Q: What does DFT-HSE06 give for Ga2Ba5Se8 in #64?
A: The calculated band-gap energy is 2.85 eV.